Computed values

At the transition-state theory on optB88-vdW//r2SCAN+rVV10 level, the reaction [C6H5N]H* + Hf(NMe2)4 → [C6H5N]Hf(NMe2)3* + HNMe2 (Hf(NMe2)4 = tetrakis(dimethylamido)hafnium) at a full inhibitor layer of aniline (bound by aniline + OH* → C6H6N* + H2O; 4.6 per nm²), less one molecule per cell, on hydroxylated monoclinic HfO2(-111), with 2.3 terminal OH and 2.3 bridging OH per nm² (1.31 nm² cell, gas at 10 Pa) (remark: not checked against measurements; from a constrained structure, not a true saddle; with estimated vibrations) shows a log10(k/s⁻¹) from the adsorbed state at 250 °C of -33.8.
According to transition-state theory on rev-vdW-DF2//r2SCAN+rVV10, the reaction EtI → I* + C2H5* (EtI = iodoethane) on clean TiN(100) (1.16 nm² surface unit cell, gas-phase pressure of 10 Pa) (remark: this method missed its lab check on sticking probabilities; no saddle was found) has a log10 of the forward rate per site in s⁻¹ at 250 °C, ignoring the reverse reaction of 4.3.
According to transition-state theory on optB88-vdW//r2SCAN+rVV10, dicarbonyl(cyclopentadienyl)cobalt adsorbed on a full inhibitor layer of (dimethylamino)trimethylsilane (bound by SiMe3(NMe2) + H* → SiC3H9* + C2H7N; 2.8 per nm²), less one molecule per cell, on amorphous SiO2 film surface with an areal OH density of 4.1/nm² (1.45 nm² surface unit cell, gas-phase pressure of 10 Pa) (remark: not checked against measurements; one patch of a glass that a learned potential made; the slab has a lower form; with estimated vibrations) has a log10 θeq of the intact molecule at 250 °C, neglecting reactions of -6.0.